DFT results

Q: What does DFT-HSE06 give for Mg on Zn's site next to a vacancy of Zn in wurtzite ZnO (space group P63mc) (charge 0, spin 1, about C1 symmetry, nucleus: Zn with 4 O at 1.93 to 2.01 Å, 3.97 Å from the atom with the most spin) (remark: the isotropic part lacks core polarization)?
A: The principal ⁶⁷Zn hyperfine value (smallest in size) is -6.89 MHz, the principal ⁶⁷Zn hyperfine value (middle in size) is -9.96 MHz and the principal ⁶⁷Zn hyperfine value (largest in size) is -10.3 MHz.